{"formula": "the gas-phase dissociative electron attachment e⁻ + NbCl5(NMe3) → NbCl5⁻ + NMe3", "xc": "r2SCAN-D4//ωB97X-D3(BJ)", "remark": "not checked against measurements", "thermodynamic threshold (T = 0 K) [eV]": -2.10}
{"formula": "a Ge dangling bond (backed by two Si and one Ge) near the interface of SiO2 on relaxed Si0.5Ge0.5(001)", "case": "0.9 Å into the Si0.5Ge0.5 from interface 1, total charge 0, reaction: Ge-H + H2O → Ge-OH + H2", "xc": "r2SCAN", "remark": "one path at one site in one model; not checked against measurements", "energy barrier from the initial state to the transition state [eV]": 2.20, "energy of the transition state relative to the final state [eV]": 0.89, "total-energy change from initial to final state [eV]": 1.31}
{"formula": "a free-standing (101) film of 6 cation layers cut from tetragonal (P42/nmc) HfO2", "case": "indexed on a 3.6 × 3.6 × 5.2 Å cell, 1×2 cell, bare, doped with 2 La for Hf and 1 O vacancy per 89 Å² cell, dopants in the middle layers", "xc": "r2SCAN+rVV10", "remark": "not checked against measurements; the doped film is only metastable", "average bond-vector change from doping in the 1-from-surface cation layer, both-face mean [Å]": 0.14, "average bond-vector change from doping in the 2-from-surface cation layer, both-face mean [Å]": 0.17, "average bond-vector change from doping in the 3-from-surface cation layer, both-face mean [Å]": 0.36}
{"formula": "bare NiSi(010), in the setting Pnma, whose b is the shortest axis", "case": "Cl atom (bonded to P, and to Ni of the surface; one of 2 alike) of intact adsorbed PCl3, coverage 0.89 per nm²", "xc": "r2SCAN+rVV10", "remark": "the thin slab distorts; the surface is metastable, as it has a lower form; at best metastable, as a reacted form is lower", "bonded Cl–P distance [Å]": 2.34, "adsorbate–surface Cl–Ni bond length [Å]": 2.27, "Δz above the uppermost heavy atom of the adsorbate-free surface [Å]": 2.1}
{"formula": "non-crystalline In-Ga oxide of metal composition In:Ga = 2:1", "case": "In atom (bonded to 5 O at 2.05 to 2.29 Å), defect-free, quenched sample 8", "xc": "r2SCAN", "remark": "such values missed their lab check, which had only other elements; a learned potential made the glass", "¹¹⁵In C_Q [MHz]": -251, "η (EFG)": 0.62}
{"formula": "bare Ta(110)", "case": "ordered monolayer of the carboxylic acid C7H6O2 (R-COOH → RCOO* + ½ H2, R = phenyl), 5.21 molecules per nm², 2 per cell", "xc": "optB88-vdW on rev-vdW-DF2 geometries", "remark": "not checked against measurements; a carboxylate has bent over, and binds through its carbon too", "monolayer formation energy per molecule from the uncoated substrate and the vapor (negative values favorable) [eV]": -3.31}
{"formula": "4H-CSi", "sg": "P6₃mc", "case": "Ta atom occupying a Si lattice site (Ta_{Si}), 4H polytype, charge -1, spin 1, on the quasi-cubic site of Si, about C3v symmetry, nucleus: Si with 4 C at 1.86 to 1.91 Å, 3.31 Å from the atom with the most spin, mean of 3 alike", "xc": "HSE06", "remark": "the isotropic part lacks core polarization", "²⁹Si principal hyperfine coupling constant (smallest in magnitude) [MHz]": -23.6, "²⁹Si hyperfine parameter A2 (principal values ordered by magnitude) [MHz]": -23.9, "²⁹Si principal hyperfine coupling constant of largest magnitude [MHz]": -25.9}
{"formula": "amorphous In-Ga-Zn-O (In:Ga:Zn = 1:3:6)", "case": "H atom (neighbours Zn at 1.68 Å (which has 3 O), Ga at 1.89 Å (4 O); nearest O at 2.42 and 2.49 Å) at interstitial H (charge -1; as H on metal; nearest metals Zn at 1.7 Å, Ga at 1.9 Å, Ga at 2.8 Å, In at 2.8 Å and Zn at 2.9 Å)", "xc": "HSE06 on r2SCAN geometries", "remark": "such values missed their lab check, which had only other elements; a learned potential made the glass; usually not the lowest form at this charge", "²H quadrupolar coupling constant (C_Q) [MHz]": 0.067, "η (EFG)": 0.03}
{"formula": "Ni₂Si", "sg": "Pnma", "case": "vacancy-mediated Mn diffusion, on Ni's site, paired with a vacancy of Ni, axes b < a < c, rich limits set by the pure elements or spontaneous vacancies, ignoring other compounds", "xc": "optB86b-vdW on r2SCAN geometries", "remark": "the same calculation in r2SCAN missed its lab check; diffusion in real samples may be far faster", "activation energy of diffusion with equilibrium vacancies, Ni-rich [eV]": 2.38, "activation energy of diffusion with equilibrium vacancies, Si-rich [eV]": 1.57}
{"formula": "a-LaAlO₃", "case": "reaction Al-O + CH3OH → Al-OCH3 + H-O of one molecule with one Al-O bond, at one 1.81 Å bond picked as typical, with the attacked Al bonded to 4 O, and the leaving O to 2 Al and 2 La at angles of 94°, 97° and 158° to the bond, with the molecule beside it, before it reacts", "xc": "r2SCAN+rVV10", "remark": "a learned potential made the glass; other bonds change too", "Bader charge on the attacked Al atom [e]": 2.46, "net atomic charge of the leaving O from Bader analysis [e]": -1.61, "net Bader charge on the reacting molecule's O [e]": -1.25, "Bader effective charge of the H atom that undergoes transfer [e]": 0.62}
{"formula": "zircon (O₄SiZr)", "case": "vacancy–N defect pair (V_{O}–N_{O}), charge +2, spin 1/2, about Cs symmetry, nucleus: O with 1 Si at 1.63 Å and 2 Zr at 2.13 to 2.31 Å, 2.72 Å from the atom with the most spin, mean of 2 alike", "xc": "HSE06", "¹⁷O A-tensor eigenvalue of smallest magnitude [MHz]": -7.12, "¹⁷O A-tensor eigenvalue of intermediate magnitude [MHz]": -7.24, "¹⁷O principal hyperfine coupling constant (largest in magnitude) [MHz]": -22.8, "core contribution to the ¹⁷O Fermi contact term [MHz]": 3.98}
{"formula": "AlMo₃", "sg": "Pm3̄n", "case": "vacancy-mediated Cr diffusion, on Mo's site, paired with a vacancy of Mo", "xc": "RPBE on r2SCAN geometries", "remark": "not checked against measurements; an upper bound; activation energies built on it missed their lab check", "barrier to long-range 3D migration [eV]": 2.96, "highest transition-state energy among the impurity hops, referenced to the ground-state impurity–vacancy complex [eV]": 2.72}